DFT results

the gas-phase reaction Si(OCH3)3(CH2CH2CH3) + Si(CH3)(OSiH3)3 → Si(CH3)(OCH3)2(CH2CH2CH3) + Si(OCH3)(OSiH3)3, second reactant: a molecular model of a methyl; surface modeled: a low-k organosilicate | transition-state theory with Eckart tunneling on r2SCAN-D4//ωB97X-D3(BJ) (remark: not checked against measurements) | log10 rate constant (cm3 molecule-1 s-1, 100 °C, high-P limit): -48.0 | log10 rate constant (cm3 molecule-1 s-1, 200 °C, high-P limit): -41.8 | log10 rate constant (cm3 molecule-1 s-1, 300 °C, high-P limit): -37.7 | log10 rate constant (cm3 molecule-1 s-1, 400 °C, high-P limit): -34.8
the gas-phase silylation MoO2Cl2 + SiH4 → MoO2(SiH3)Cl + HCl | transition-state theory with Eckart tunneling on ωB97M-V//ωB97X-D3(BJ) (remark: not checked against measurements) | log10 rate constant (cm3 molecule-1 s-1, 100 °C, high-P limit): -36.4 | log10 rate constant (cm3 molecule-1 s-1, 200 °C, high-P limit): -31.4 | log10 rate constant (cm3 molecule-1 s-1, 300 °C, high-P limit): -28.0 | log10 rate constant (cm3 molecule-1 s-1, 400 °C, high-P limit): -25.6
gas-phase reaction WCl5 + SiF(OH)(OSiH3)2 → W(OSiF(OSiH3)2)Cl4 + HCl, second reactant: a molecular model of a silanol beside a fluoride; surface modeled: silica | transition-state theory with Eckart tunneling on ωB97M-V//ωB97X-D3(BJ) (remark: not checked against measurements; overstated, as the saddle lies below the reactants; strong spin-orbit coupling is left out) | log10 rate constant (cm3 molecule-1 s-1, 100 °C, high-P limit): -16.1 | log10 rate constant (cm3 molecule-1 s-1, 200 °C, high-P limit): -16.2 | log10 rate constant (cm3 molecule-1 s-1, 300 °C, high-P limit): -16.3 | log10 rate constant (cm3 molecule-1 s-1, 400 °C, high-P limit): -16.3
gas-phase reaction WCl6 + HCOOH → W(HCOO)Cl5 + HCl | transition-state theory with Eckart tunneling on PW6B95-D3(BJ)//ωB97X-D3(BJ) (remark: the same calculation in ωB97M-V missed its lab check on rates; part of the path wasn't followed, so the barrier may be higher) | log10 rate constant (cm3 molecule-1 s-1, 100 °C, high-P limit): -27.5 | log10 rate constant (cm3 molecule-1 s-1, 200 °C, high-P limit): -24.6 | log10 rate constant (cm3 molecule-1 s-1, 300 °C, high-P limit): -22.8 | log10 rate constant (cm3 molecule-1 s-1, 400 °C, high-P limit): -21.4
SiHCl3 + Si2H6 → SiH3SiHCl2 + SiH3Cl (silylation, gas phase) | transition-state theory with Eckart tunneling on CCSD(T)//ωB97X-D3(BJ) (remark: not checked against measurements) | log10 rate constant (cm3 molecule-1 s-1, 100 °C, high-P limit): -51.6 | log10 rate constant (cm3 molecule-1 s-1, 200 °C, high-P limit): -43.8 | log10 rate constant (cm3 molecule-1 s-1, 300 °C, high-P limit): -38.6 | log10 rate constant (cm3 molecule-1 s-1, 400 °C, high-P limit): -35.0
gas-phase ligand-exchange reaction WF6 + Al(CH3)3 → W(CH3)F5 + Al(CH3)2F | transition-state theory with Eckart tunneling on PW6B95-D3(BJ)//ωB97X-D3(BJ) (remark: not checked against measurements) | log10 rate constant (cm3 molecule-1 s-1, 100 °C, high-P limit): -17.2 | log10 rate constant (cm3 molecule-1 s-1, 200 °C, high-P limit): -16.6 | log10 rate constant (cm3 molecule-1 s-1, 300 °C, high-P limit): -16.3 | log10 rate constant (cm3 molecule-1 s-1, 400 °C, high-P limit): -16.0
gas-phase reaction Al(CH3)3 + Si(OH)(OSiH3)3 → Al(CH3)2(OH) + Si(CH3)(OSiH3)3, second reactant: a molecular model of a lone silanol; surface modeled: silica | transition-state theory with Eckart tunneling on r2SCAN-D4//ωB97X-D3(BJ) (remark: not checked against measurements) | log10 rate constant (cm3 molecule-1 s-1, 100 °C, high-P limit): -19.5 | log10 rate constant (cm3 molecule-1 s-1, 200 °C, high-P limit): -18.9 | log10 rate constant (cm3 molecule-1 s-1, 300 °C, high-P limit): -18.4 | log10 rate constant (cm3 molecule-1 s-1, 400 °C, high-P limit): -18.1
gas-phase reaction SiH3N(CH3)2 + HCl → SiH2ClN(CH3)2 + H2 | transition-state theory with Eckart tunneling on r2SCAN-D4//ωB97X-D3(BJ) (remark: the same calculation in ωB97M-V missed its lab check on rates) | log10 rate constant (cm3 molecule-1 s-1, 100 °C, high-P limit): -26.6 | log10 rate constant (cm3 molecule-1 s-1, 200 °C, high-P limit): -23.8 | log10 rate constant (cm3 molecule-1 s-1, 300 °C, high-P limit): -22.0 | log10 rate constant (cm3 molecule-1 s-1, 400 °C, high-P limit): -20.7
gas-phase abstraction Al(CH3CH(CH3)O)(CH3)2 + CH3 → Al(CH3CH(CH2)O)(CH3)2 + CH4 | transition-state theory with Eckart tunneling on r2SCAN-D4//ωB97X-D3(BJ) | log10 rate constant (cm3 molecule-1 s-1, 100 °C, high-P limit): -18.5 | log10 rate constant (cm3 molecule-1 s-1, 200 °C, high-P limit): -17.7 | log10 rate constant (cm3 molecule-1 s-1, 300 °C, high-P limit): -17.0 | log10 rate constant (cm3 molecule-1 s-1, 400 °C, high-P limit): -16.5
vapor-phase reaction of the amidinate Ir(Me-amd)(CO) with NH3 yielding IrH(Me-amd)(NH2)(CO), Me-amd: N,N'-dimethylacetamidinate | transition-state theory with Eckart tunneling on ωB97M-V//ωB97X-D3(BJ) (remark: this method missed its lab check on rates; overstated, as the saddle lies below the reactants; may be far slower at low pressure) | log10 rate constant (cm3 molecule-1 s-1, 100 °C, high-P limit): -9.3 | log10 rate constant (cm3 molecule-1 s-1, 200 °C, high-P limit): -9.5 | log10 rate constant (cm3 molecule-1 s-1, 300 °C, high-P limit): -10.0 | log10 rate constant (cm3 molecule-1 s-1, 400 °C, high-P limit): -10.4
TiI4 + SiHCl3 → Ti(SiCl3)I3 + HI (silylation, gas phase) | transition-state theory with Eckart tunneling on ωB97M-V//ωB97X-D3(BJ) (remark: not checked against measurements) | log10 rate constant (cm3 molecule-1 s-1, 100 °C, high-P limit): -41.1 | log10 rate constant (cm3 molecule-1 s-1, 200 °C, high-P limit): -35.4 | log10 rate constant (cm3 molecule-1 s-1, 300 °C, high-P limit): -31.7 | log10 rate constant (cm3 molecule-1 s-1, 400 °C, high-P limit): -29.0
the gas-phase reaction MoCl5 + cyclo[NHSiH2NHSiH2] → Mo(NHSiH2NHSiH2Cl)Cl4, second reactant: a molecular model of a silazane ring of two Si; surface modeled: silicon nitride | transition-state theory with Eckart tunneling on ωB97M-V//ωB97X-D3(BJ) (remark: not checked against measurements; a structure keeps a stray imaginary mode; overstated, as the saddle lies below the reactants) | log10 rate constant (cm3 molecule-1 s-1, 100 °C, high-P limit): -9.7 | log10 rate constant (cm3 molecule-1 s-1, 200 °C, high-P limit): -10.7 | log10 rate constant (cm3 molecule-1 s-1, 300 °C, high-P limit): -11.6 | log10 rate constant (cm3 molecule-1 s-1, 400 °C, high-P limit): -12.2